Calculated properties

r2SCAN gives As(i) in diamond cubic Si (Fd-3m) (ground-state configuration in each charge state) a transition level ε(0/+) measured from the VBM of 0.14 eV, a rate of change with pressure of ET − EV for the (+1/0) level of -24 meV/GPa and a pressure coefficient of the depth of the (+1/0) charge transition level below the conduction band edge of 6 meV/GPa.
harmonic transition-state theory on RPBE//rev-vdW-DF2 gives the reaction O2* → 2 O* on Ru(0001) precovered with 1.3 dmbd per nm² (1.59 nm² cell, dmbd: 2,3-dimethylbutadiene) (remark: any barrier to entering the layer is left out) a log₁₀ of the reaction probability per gas-surface collision at 300 °C, without blocking by the layer of 0.0.
r²SCAN-D4//ωB97X-D3(BJ) predicts that the gas-phase dissociative ionization e⁻ + Al(vinyl)Cl2 → Al(vinyl)Cl⁺ + Cl + 2 e⁻ (remark: not checked against measurements) has a 0 K thermochemical threshold energy of 12.14 eV.
RPBE//rev-vdW-DF2 predicts that the decomposition step of surface-bound cyclic CH2CH2CH2CH2CH2CH2CHCH to cyclic CH2CH2CH2CHCH2CH2CHCH plus adsorbed H on Cu(111) has an ETS relative to the gas-phase reactant of 2.25 eV.
HSE06 on r²SCAN geometries gives an In atom (neighbours O at 2.04, 2.10, 2.14, 2.15 and 2.23 Å; nearest metal Ga at 3.01 Å; 4.62 Å from the defect) at an O vacancy (charge +1; the missing O was bonded to 1 In and 2 Ga; nearest metals Ga at 1.8 Å, Ga at 1.8 Å, In at 2.5 Å, Ga at 3.0 Å and Zn at 3.2 Å) in amorphous indium gallium zinc oxide with an atomic ratio of In:Ga:Zn = 1:3:2 (remark: a learned potential made the glass; this form is never the stable one in HSE06) a s-like net spin within the atom's PAW radius of 0.001 electrons, a p component of the local spin magnetization in the PAW sphere of 0.001 electrons and a d-projected spin population within the atomic PAW sphere of 0.001 electrons.
rev-vdW-DF2 predicts that C2H2* dissociation to CHC* + H* over the Ru/Si-terminated CsCl-type RuSi(110) slab (remark: this method missed its lab check) has a reaction barrier measured from the adsorbed reactant of 1.18 eV and an ETS relative to the gas-phase reactant of -0.68 eV.
r²SCAN+SOC + Boltzmann transport with a constant relaxation time predicts that HfB12 (Fm-3m) (r2SCAN-relaxed structure) (remark: the same calculation in r2SCAN missed its lab check on Hall coefficients for a constant mean free path) has a low-field Hall coefficient R0 at T = 295 K of -2.43 ×10⁻¹⁰ m³/C.
PBEsol gives W2OsB2 (Pnnm) (r²SCAN geometry, c < a < b setting) a vF (Fermi-surface average) of 3.72 ×10⁵ m/s.
ωB97M-V//ωB97X-D3(BJ) predicts that the gas-phase dissociation V(NMe2)4⁺ → V(NMe2)3 + NMe2⁺ (remark: not checked against measurements; a ground state's spin is unsure; the ion is taken intact, though it has a lower isomer) has a ΔE of dissociation at 0 K of 5.59 eV.
r²SCAN+rVV10 gives Y substituting for Al at the 180° domain wall on (11-20) in wurtzite AlN (inversion boundary with armchair structure, defects carrying charge 0, one in each 107 Å² of the wall plane) a shortest bond length of Y at its most favorable position at the domain wall of 2.16 Å, a Bader charge on Y at the lowest-energy domain-wall site of 1.97 e, a distance from Y to its nearest bonded neighbor in the preferred domain of 2.16 Å and a Bader charge on Y in the energetically favoured domain of 1.97 e.
HSE06 predicts that an O vacancy holding one H (charge 0; as H on metal; the missing O was bonded to 1 Ga and 3 Zn; nearest metals Ga at 1.8 Å, Zn at 2.0 Å, Zn at 2.0 Å, Zn at 2.6 Å and In at 3.3 Å) in amorphous indium gallium zinc oxide with an atomic ratio of In:Ga:Zn = 1:3:6 (remark: not checked against measurements; a learned potential made the glass) has an excess energy over the mean of the next higher and next lower charge states (positive means never the ground state) of 0.83 eV.
rev-vdW-DF2 gives the reaction cyclo[C(CH2CH3)CH2CH2CHCH]* → EtCpH* + H* on Ir(211) (EtCpH: 1-ethylcyclopentadiene) (remark: this method missed its lab check) a reaction barrier measured from the adsorbed reactant of 0.16 eV.
r²SCAN with semicore states gives an O atom (bonded to 3 Ga at 1.88 to 2.04 Å) in a-In-Ga-O (cation ratio In:Ga = 1:5) (quenched, defect-free, sample ID 2) (remark: such values missed their lab check; a learned potential made the glass) a ¹⁷O NMR quadrupolar coupling parameter C_Q of 3.69 MHz.
r2SCAN gives F(O)-F(O) in Si2N2O (Cmc2_1) (charge 0, atom: Si with 1 F at 1.75 Å, 3 N at 1.78 to 1.99 Å and 1 Si at 2.45 Å, 1.2 Å from the defect) a net Bader charge on Si in the ground state of 2.52 e and a defect-induced change in the Bader charge on silicon of -0.61 e.
DD-PBE0 gives O-site vacancy in 5:1 Ga:Zn amorphous oxide (cation atomic ratio) (174-atom supercell, sample 3, EF at the CBM, referenced to ½O2) (remark: a learned potential made the glass; not checked against measurements; corrected for the glass's own relaxation) a lowest defect formation energy over all sites, charge state +2 of 4.23 eV.
r²SCAN on r²SCAN+rVV10 geometries predicts that a surface O atom (bonded to 3 Al, and to Ga of the adsorbate; 0.1 Å below the adsorbate-free surface's top heavy atom) beside intact adsorbed GaEt3 on clean (0001)-oriented α-Al2O3 surface (adsorbed at a surface density of 0.73 × 10¹⁴ per cm²) (remark: at best metastable, as a reacted form is lower) has a net Bader charge of the oxygen atom in the ground state of -1.59 e and a q_Bader(O) with the core hole (hole charge included) of -0.94 e.
LAK on r²SCAN geometries gives an In atom (bonded to 5 O; 3.81 Å from the defect) at an O vacancy holding one H (charge -1; as H on metal; the missing O was bonded to 3 In and 1 Ga; nearest metals Ga at 2.0 Å, In at 2.3 Å, In at 2.3 Å, In at 2.8 Å and Zn at 3.5 Å) in amorphous indium gallium zinc oxide with an atomic ratio of In:Ga:Zn = 3:2:1 (remark: such values missed their lab check, which had only other elements; a learned potential made the glass; it may ionize in a larger cell; metals trap two of the electrons, and in HSE06 such forms are almost never as stable as charge +1; includes a lasting rearrangement of the glass) a ¹¹⁵In quadrupolar coupling constant C_Q of -222 MHz.
PBEsol on rescaled r²SCAN geometries gives an isolated [100] nanowire with a diameter of 0.98 nm, made of TaP (I4_1md) (16 atoms/cell, cell formula Ta8P8) a Fermi-level DOS per atom of 0.436 states/(eV atom).
ωB97M-V//ωB97X-D3(BJ) gives the loss of F⁻ from SnF(NH2)2 on gas-phase electron attachment to leave neutral Sn(NH2)2 (remark: not checked against measurements) a 0 K thermochemical threshold energy of -0.21 eV.
rev-vdW-DF2 predicts that SiH(NMe2)3 adsorbed on bare NiAl(110) (coverage 1.08 per nm², intact) (remark: the same calculation in r2SCAN+rVV10 missed its lab check; at best metastable, as a reacted form is lower in r2SCAN+rVV10) has a ΔE_ads (negative means binding) of -0.98 eV.
ωB97M-V/SMD//B3LYP-D4 predicts that the aqueous cleavage of the In-O bond of In(OH)2(H2O)-OGa(OH)2(H2O) (a cluster model of an oxide of In, Ga, Zn or Sn, such as IGZO or ITO) by HCl (3 further explicit waters, etchant at 1 mol/L, its parts already together, a path on which the metal first binds the new group) (remark: this method missed its lab check; the metal has fewer neighbors than in many solids, so may react far more easily than its film; the metal may hold too few waters; ωB97M-V's barriers on metals are below measured ones; forms with a further bridge, which can be much lower, were left out) has a gas-phase ΔEel part of the activation Gibbs energy at 25 °C of 19.4 kJ/mol, a ΔΔG‡_solv (continuum model, 25 °C) of 12.8 kJ/mol, a ΔZPVE term in ΔG‡ (25 °C) of 2.0 kJ/mol, a finite-temperature enthalpy correction to the Gibbs free energy barrier (without ZPVE) at 25 °C of -4.0 kJ/mol and a -TΔS term in the Gibbs free energy barrier at 25 °C of 8.4 kJ/mol.
PBE0-D3(BJ)//ωB97X-D3(BJ) predicts that the gas-phase dissociation YMeCl2 → YCl2 + CH3 (remark: not checked against measurements) has an energy required to break the bond at T = 0 K of 2.82 eV.
r2SCAN gives C(O)-S(O) in monoclinic HfO2 (defect charge 0, O sites with CN = 3 (host O–Hf 2.04–2.14 Å) and CN = 4 (host O–Hf 2.14–2.25 Å)) a Bader charge of one Hf atom 2.1 Å from the defect center of 2.48 e, a Bader charge of one O atom 2.4 Å from the defect center of -1.34 e, a Bader charge of one O atom 2.6 Å from the defect center of -1.30 e, a Bader charge of one Hf atom 2.6 Å from the defect center of 2.55 e, a Bader charge of one O atom 2.7 Å from the defect center of -1.29 e and an average Bader charge of 2 Hf atoms 2.7 Å from the defect center of 2.55 e.
r²SCAN+rVV10 gives one Ta atom on free-standing monolayer h-BN with a 21.8° tilt boundary of pentagons and heptagons, with N-N bonds (where it lands from below) a Ta Bader charge of 0.57 e, a Hirshfeld spin population of Ta, N↑ − N↓ of 2.60 Bohr magnetons, a total magnetic moment of 3 Bohr magnetons, a minimum Ta–N separation of 2.27 Å and a minimum Ta–B separation of 2.30 Å.